First-principles data

Compound; Symmetry; System; Theory; Remark; Result
GaSb; -; Zn_Ga-Te_Sb; HSE; -; binding energy Eb for Te_Sb¹⁺ + Zn_Ga¹⁻ → (Te_Sb–Zn_Ga)⁰ (energy released on pairing) 0.43 eV
rhombohedral LaAlO3; R-3c; Si on Al's site next to Si on Al's site; PBE0; -; binding energy Eb for Si_Al¹⁺ + Si_Al¹⁺ → (Si_Al–Si_Al)²⁺ (energy released on pairing) -0.23 eV
corundum (Al2O3); -; N_O-Ca_Al; HSE; the host may rearrange around Ca_Al–N_O(+2); binding energy Eb for Ca_Al⁰ + N_O²⁺ → (Ca_Al–N_O)²⁺ (energy released on pairing) 3.09 eV
baddeleyite-type HfO2; -; W_Hf-Ba_Hf; HSE; "the host may rearrange around Ba_Hf–W_Hf(+3); the host may rearrange around Ba_Hf(+1); a lower state of Ba_Hf(+1) may be missing"; binding energy Eb for Fermi level at the host's own trapped hole's level (energy released on pairing) -0.54 eV
monoclinic ZrO2; P21/c; Ge on Zr's site next to Sr on Zr's site; r²SCAN; "the host may rearrange around Ge_Zr–Sr_Zr(0); the host may rearrange around Sr_Zr(0)"; binding energy Eb for Ge_Zr⁰ + Sr_Zr⁰ → (Ge_Zr–Sr_Zr)⁰ (energy released on pairing) 1.20 eV
GaN; -; O_N-Li_Ga; HSE; -; "binding energy Eb for Li_Ga⁰ + O_N¹⁺ → (Li_Ga–O_N)¹⁺ (energy released on pairing) 0.85 eV; binding energy Eb for Li_Ga¹⁻ + O_N¹⁺ → (Li_Ga–O_N)⁰ (energy released on pairing) 1.28 eV; binding energy Eb for Li_Ga²⁻ + O_N¹⁺ → (Li_Ga–O_N)¹⁻ (energy released on pairing) 1.73 eV"
diamond-cubic Ge; Fd-3m; Bi on Ge's site next to interstitial F; r²SCAN; -; binding energy Eb for Bi_Ge¹⁺ + F_i¹⁻ → (Bi_Ge–F_i)⁰ (energy released on pairing) 0.48 eV
A-type La2O3; -; H_i-Ge_La; PBE0; -; binding energy Eb for Ge_La¹⁺ + H_i¹⁺ → (Ge_La–H_i)²⁺ (energy released on pairing) 0.71 eV
4H-SiC; P63mc; N on C's site next to P on Si's site; HSE; -; "binding energy Eb for N_C¹⁺ + P_Si¹⁺ → (N_C–P_Si)²⁺ (energy released on pairing) -1.11 eV; binding energy Eb for N_C¹⁺ + P_Si¹⁺ + 2 e⁻ → (N_C–P_Si)⁰ (energy released on pairing) 1.12 eV"
2H-WSe2; P6_3/mmc; H_i-V_W; HSE; -; "binding energy Eb for p-type limit, EF = Ev (energy released on pairing) 0.59 eV; binding energy Eb for EF = Ev + Eg/2 (energy released on pairing) 1.38 eV; binding energy Eb for n-type limit, EF = Ec (energy released on pairing) 1.74 eV; binding energy Eb for neutral pair from neutral constituents (energy released on pairing) 1.74 eV"
β-Si3N4; P63/m; Ge on Si's site next to Si on N's site; PBE0; "some electrons of Ge_Si–Si_N(-3) may be the host's own; Ge_Si–Si_N can rearrange into a lower defect"; binding energy Eb for Ge_Si²⁻ + Si_N¹⁻ → (Ge_Si–Si_N)³⁻ (energy released on pairing) 1.01 eV
Si; -; V_Si-Ga_Si; HSE; the host may rearrange around v_Si(-2); binding energy Eb for n-type limit, EF = Ec (energy released on pairing) 0.37 eV